rev-vdW-DF2//r2SCAN+rVV10 gives bis(ethylcyclopentadienyl)ruthenium adsorbed on a full inhibitor layer of benzotriazole (bound by benzotriazole + OH* → C6H4N3* + H2O; 2.1 per nm²) on OH-terminated amorphous SiO<sub>2</sub> (4.1 OH nm⁻²) (1.45 nm² supercell) (remark: not checked against measurements; one patch of a glass that a learned potential made; the slab has a lower form) a molecular adsorption energy (negative if bound) of -0.96 eV.